r2SCAN gives polar Pca2₁ ZrO2 containing Y on 6.25% of cation sites together with compensating O-site vacancies on 1.56% of O sites ((111) film at +1% biaxial strain, one quasi-random Zr30Y2O63 cell, uniform polarization reversal with the polar and spacer layers swapping roles) (remark: the same calculation in r2SCAN+rVV10 missed its lab check; real films switch at far lower fields) an intrinsic coercive field from max. dE/dP along the path, forward switching of 6.4 MV/cm and an ideal coercive field from the steepest point of the switching energy profile, backward of 4.7 MV/cm.
ωB97M-V//ωB97X-D3(BJ) gives the gas-phase dissociation HfCp(OMe)2⁻ → Hf(OMe)2 + Cp⁻ (remark: not checked against measurements; more diffuse functions might bind the anion more; the ion is at best metastable) a fragmentation energy at 0 K of 2.29 eV.
rev-vdW-DF2 predicts that CH3CHO adsorbed on Si-terminated IrSi(011) (axes b < a < c) (remark: this method missed its lab check) has a ΔE_ads (negative for stable adsorption) of -1.67 eV and a formation energy E_f with respect to gaseous CH4, H2O and H2 of 0.88 eV.
r2SCAN+rVV10 gives CH2 on bare C54-phase TiSi2(001) (coverage 0.64 per nm², intact) (remark: not checked against measurements; the thin slab distorts; the surface is metastable, as it has a lower form) a binding energy to the surface (negative if bound) of -4.54 eV.
ωB97M-V/SMD//B3LYP-D4 predicts that the first intermediate in the aqueous cleavage of the B-O bond of B(OH)2-OPO(OH)2 (a cluster model of borophosphosilicate glass) by acid hydrolysis with H3O⁺ (3 further explicit waters, etchant at 1 mol/L, associative path; at this point: adduct) has a B–O(leaving group) Wiberg bond index of 0.72, an IAO charge on the central B atom of 0.93 e and a leaving-oxygen IAO charge of -0.85 e.
LDA on r2SCAN+rVV10 geometries gives Al-doped 180° (100) domain wall (Al on the Hf site) in the polar orthorhombic Pca2_1 phase of HfO2 (with the tetragonal pattern reversed and the polar layers in register, charge -1, defect at (0, 0, 0) of the non-polar parent's cell, one defect per 51 Å² of wall, wall moving with oxygen crossing the cation plane) (remark: not checked against measurements; the wall slides freely from some places; uncorrected for its images' field, which can attract the wall) an overall barrier to wall passage through the defect, lower-barrier direction of 0.450 eV and an overall energy barrier for the domain wall to pass the defect, harder direction of 0.611 eV.
RPBE-D3//r2SCAN+rVV10 predicts that AlHMe2 adsorbed on bare Ge(100), with buckled dimers (p(2×2)) (coverage 0.78 per nm², reacted: split into AlC2H6 (on Ge) and H (on Ge), 1 Al-H bond opened) (remark: the same calculation in r2SCAN+rVV10 missed its lab check; counts from the monomer, though the vapour can be largely dimers; other products may be lower) has an energy of reactive adsorption from the gas phase, negative for exothermic adsorption of -1.55 eV.
transition-state theory on ωB97M-V//r2SCAN+rVV10 predicts that the reaction O-H* + HfCp(OMe)3 → O-Hf(C5H5)(OMe)2* + MeOH (HfCp(OMe)3 = (cyclopentadienyl)trimethoxohafnium) at a full inhibitor layer of acetic acid (bound by AcOH + OH* → C2H3O2* + H2O; 3.4 per nm²) on a-SiO2 with a surface OH coverage of 4.1 per nm² (1.45 nm² cell, gas at 10 Pa) (remark: not checked against measurements; one patch of a glass that a learned potential made; the slab has a lower form; with estimated vibrations) has an Arrhenius activation energy for reaction from the adsorbed state (250 °C) of 0.48 eV, a log10 k_fwd (k_fwd in s⁻¹, adsorbed reactant) at 250 °C of 8.5, a log10 of the back-reaction rate constant in s⁻¹ at 250 °C of 8.9 and a log10 of the reactive uptake coefficient at 250 °C of -6.4.